Q: What does r2SCAN give for NbCrB₄ (P6/mmm, hexagonal)?
A: The largest site-resolved magnetic moment is 2.38 μ_B, the saturation magnetization is 0.00 T, the absolute value of the spin polarization at EF is 0.0 % and the energy of the lowest non-ferromagnetic order relative to the ferromagnetic state is -26 meV per magnetic atom.

Q: What does r2SCAN+D3 give for PH₂Cl₃ (R-3, rhombohedral)?
A: The formation energy per atom is -0.53 eV/atom.

Task: estimate the r2SCAN result for K₂NbCl₆ (P2₁/c, monoclinic).
Answer: formation energy per atom -1.91 eV/atom
When K2NbCl6 (Fm-3m) is measured, the formation enthalpy is -1594 kJ/mol.

Q: What does r2SCAN give for Fe₂In₂O₅(OH)₂ (P-3m1, trigonal)?
A: The largest site-resolved magnetic moment is 3.48 μ_B, the saturation magnetization is 0.00 T and the energy of the lowest non-ferromagnetic order relative to the ferromagnetic state is -386 meV per magnetic atom.

Q: What does r2SCAN give for Sc₂MgBe (Fm-3m, cubic)?
A: The mass density is 2.64 g/cm3, the energy relative to competing phases is 138 meV/atom, the cohesive energy (E_coh) is 3.33 eV/atom and the DOS(EF) is 0.88 per eV per atom.

Q: What does r2SCAN give for LaOsRh₂Si₂ (Cmmm, orthorhombic)?
A: The formation energy per atom is -0.87 eV/atom.

Q: What does HSEsol give for AgAlSi₂P₄ (I-4, tetragonal)?
A: The calculated minimum vertical gap between the valence and conduction bands is 1.84 eV, the mass density is 3.40 g/cm3 and the energy relative to competing phases is -12 meV/atom.

Q: What does r2SCAN give for Mn₂TiSn (Fm-3m, cubic)?
A: The mass density is 7.07 g/cm3, the energy relative to competing phases is -36 meV/atom, the cohesive energy (E_coh) is 3.83 eV/atom and the DOS(EF) is 0.64 per eV per atom.

Task: estimate the PBEsol result for KTl₂GaF₆ (R-3, rhombohedral).
Answer: net magnetization 0.00 μB per atom

Task: estimate the r2SCAN+rVV10 result for RbPd₂F₅ (Imma, orthorhombic).
Answer: mass density 5.18 g/cm3, energy relative to competing phases 16 meV/atom and cohesive energy (E_coh) 3.65 eV/atom

Task: estimate the r2SCAN result for PaTaN₃ (R3c, rhombohedral).
Answer: largest site-resolved magnetic moment 0.13 μ_B, saturation magnetization 0.06 T and absolute value of the spin polarization at EF 0.0 %

Q: What does r2SCAN+rVV10 give for GaTeBr (Pnnm, orthorhombic)?
A: The volume per atom is 30.8 A^3/atom.

Task: estimate the r2SCAN result for Gd₆CoSi₃ (Immm, orthorhombic).
Answer: volume per atom 24.2 A^3/atom

Task: estimate the PBEsol, harmonic result for LaLuO₃ (Pnma, orthorhombic).
Answer: PBEsol frequency of the lowest zone-center optical mode (imaginary given as negative) 72 1/cm, highest Γ-point phonon frequency without LO-TO splitting (PBEsol) 625 1/cm, lowest phonon frequency at cell-doubling q-points (PBEsol, negative if imaginary) 28 1/cm, largest imaginary phonon frequency from PBEsol (shown as negative, 0 if none) 0 1/cm, maximum phonon frequency (PBEsol) 625 1/cm and ⟨ωph⟩ from PBEsol 271 1/cm

Q: What does HSE06, on r2SCAN's cells give for K₄MgZnSn₂ (Pmma, orthorhombic)?
A: The dE_g/dP (HSE06) is 12.6 meV per GPa.

Task: estimate the r2SCAN result for Ba₂(BO₃)Br (P-3m1, trigonal).
Answer: mass density 4.68 g/cm3, energy relative to competing phases -18 meV/atom and cohesive energy (E_coh) 5.84 eV/atom